First-principles data

formula	space group	method	result
ScPaTe4	C2/m	r2SCAN+rVV10	hole DOS effective mass 1.2 m₀; VB effective density of states at 300 K 3.3e+19 cm⁻³; VB1–VB2 splitting 0.31 eV
CrSbS$_{4}$	C2/m, No. 12	r2SCAN+rVV10	hole DOS effective mass 2.8 m₀; VB effective density of states at 300 K 1.2e+20 cm⁻³; energy offset ΔE to the next same-spin valence band 0.10 eV
LiZnCl$_{3}$	Cmc2$_{1}$, No. 36	r2SCAN+rVV10	hole DOS effective mass 2.5 m₀; VB effective density of states at 300 K 1e+20 cm⁻³; VB1–VB2 splitting 0.06 eV
TlGeF3	P21/m	r2SCAN+rVV10	hole DOS effective mass 1.4 m₀; VB effective density of states at 300 K 4e+19 cm⁻³; VB1–VB2 splitting 0.79 eV